Computed values

| formula | symmetry | case | method | remark | result |
|---|---|---|---|---|---|
| a 6-atom Au cluster on bare cubic TaN(100), distorted | - | lowest form found, unreacted with the surface | RPBE | the same calculation in r2SCAN+rVV10 missed its lab check; the thin slab's layers came apart, and that gain counts as binding; a larger cell may hold a lower, longer shape; a cluster reacted with the surface in this method; a soft, vacancy-free slab, unlike the real crystal | energy to detach one atom as an isolated adatom 0.10 eV; energy to split into adsorbed clusters of 4 and 2 atoms 0.73 eV |
| dissociative electron attachment to gas-phase NClBr yielding Cl⁻ and NBr | - | - | r²SCAN-D4//ωB97X-D3(BJ) | not checked against measurements | thermochemical threshold energy at 0 K -1.45 eV |
| HNEt2 adsorbed on bare TiN(100) | - | coverage 0.86 per nm², intact | r²SCAN+rVV10 | - | shortest bond from adsorbate N to surface Ti 2.35 Å; largest change in C-N bond length on adsorption 0.024 Å; largest change in C-H bond length on adsorption -0.013 Å |
| gaseous ZrEtCl2 | - | name: dichloro(ethyl)zirconium | binary-encounter-Bethe (BEB) theory on Hartree-Fock orbitals with an ωB97M-V threshold | not checked against measurements; Hartree-Fock's electronic state may differ from DFT's | total electron-impact ionization cross section at 50 eV 15.4 Å²; total electron-impact ionization cross section at 70 eV 16.1 Å²; total electron-impact ionization cross section at 100 eV 15.5 Å²; total electron-impact ionization cross section at 200 eV 12.1 Å²; total electron-impact ionization cross section at 500 eV 7.00 Å²; total electron-impact ionization cross section at 1000 eV 4.22 Å² |
| SiH2N(CH3)2 on the Si-terminated (111) surface of NiSi2 | - | - | r²SCAN+rVV10//rev-vdW-DF2 | the same calculation in rev-vdW-DF2 missed its lab check | formation energy (against CH4(g), NH3(g), SiH4(g) and H2(g)) 0.62 eV |
| reaction MoCp(CO)2(NO)* → Mo(CO)2(NO)* + (Cp)* on Mo(321) precovered with 1.8 (Cp) per nm² | - | 1.67 nm² cell | optB88-vdW//rev-vdW-DF2 | the same calculation in rev-vdW-DF2 missed its lab check on clean surfaces' barriers; the barrier may be far too high, as the path may not begin at the reactant's lowest pose | energy of the transition state relative to the gas-phase reactant -3.70 eV |
| atomic Si adsorbed on Mo/Si-terminated tetragonal MoSi2(110) | - | - | rev-vdW-DF2 | this method missed its lab check | formation energy (against SiH4(g) and H2(g)) -0.54 eV |
| wurtzite-structure Zn0.67Mg0.33O with 8.33% cation-site occupancy by aluminum and 4.17% charge-compensating metal-site vacancies | - | stress-free, one quasi-random Zn26Mg16Al4O48 cell | HSE06 | not checked against measurements | longitudinal sound speed along c at open circuit 6.59 km/s |
| gas-phase reaction Ge(NEtMe)4 → Ge(NEtMe)3 + NEtMe | - | - | a collision-limit estimate on ωB97M-V//PBE0-D3(BJ) | not checked against measurements | log10 of an upper bound on the high-pressure rate constant in s⁻¹ (200 °C) -12.9; log10 of an upper bound on the high-pressure rate constant in s⁻¹ (300 °C) -6.9; log10 of an upper bound on the high-pressure rate constant in s⁻¹ (400 °C) -2.7 |
| reaction Sc(Me-amd)* → Sc* + Me-amd* on Al/Sc-terminated Al3Sc(111) | - | Me-amd: N,N'-dimethylacetamidinate | optB88-vdW//rev-vdW-DF2 | this method puts whole depositions too far uphill | reaction energy (each species adsorbed separately) 0.98 eV |
| gas-phase reaction BCl2 → BCl + Cl | - | - | a collision-limit estimate on ωB97M(2)//PBE0-D3(BJ) | not checked against measurements | log10 of an upper bound on the high-pressure rate constant in s⁻¹ (200 °C) -21.6; log10 of an upper bound on the high-pressure rate constant in s⁻¹ (300 °C) -15.1; log10 of an upper bound on the high-pressure rate constant in s⁻¹ (400 °C) -10.6 |
| otherwise H-covered Si(001)-2×1, with one C atom in the nearest like top site that isn't bonded to the site | - | reaction Si2H6(g) → SiH3* + SiH3* (dissociative adsorption) at the two atoms of one dimer (bare Si and bare Si), 2.36 nm² cell | RPBE//r²SCAN+rVV10 | not checked against measurements | adsorption energy before reaction (negative if bound) 0.14 eV; reaction energy (from the separated reactants to the product) -1.89 eV |
| Ga1 N1 | P63mc | wurtzite structure, under a constant hydrostatic pressure of 4 GPa, in tension along [0001], other stresses relaxed, stress and strain counted from the hydrostatic state | RPBE | not checked against measurements | ideal tensile strength (first peak of the true stress) 30.9 GPa; engineering tensile strain at the peak stress 13.8 % |
| gas-phase reaction Ge(OMe)2 → GeH(OMe) + HCHO | - | - | r²SCAN-D4//PBE0-D3(BJ) | not checked against measurements | reaction enthalpy at 298 K 202.2 kJ/mol |
| rutile-phase TiO2 containing 1 Be and 1 W in place of Ti atoms per 8 formula units | - | lowest arrangement found, stress-free, space group P1, the ideal rutile cell's axes a ≤ b | PBEsol on r²SCAN+rVV10 geometries | not checked against measurements; the rutile cell is partly reconstructed | mean Born effective charge of Be along a 2.25 e; mean Born effective charge of Be along b 1.83 e; mean Born effective charge of Be along c 2.70 e; mean Born effective charge of O along a -2.75 e; mean Born effective charge of O along b -2.78 e; mean Born effective charge of O along c -3.00 e |
| monoclinic HfO2 | - | Al substituting for Hf neighboring N substituting for O, charge +1, spin 1/2, on the O site with 3 Hf at a mean 2.08 Å, about C1 symmetry, nucleus: O with 1 Al at 1.87 Å and 2 Hf at 2.07 to 2.10 Å, 2.47 Å from the atom with the most spin | DD-PBE0 on HSE06 geometries | this charge is never the stable one | isotropic ¹⁷O hyperfine coupling a -19.9 MHz; axial ¹⁷O hyperfine coupling b (A∥ = a + 2b) -5.27 MHz; quadrupole coupling eQVzz/h of ¹⁷O -1.69 MHz; net spin on the atom (in its Voronoi cell) 0.032 electrons |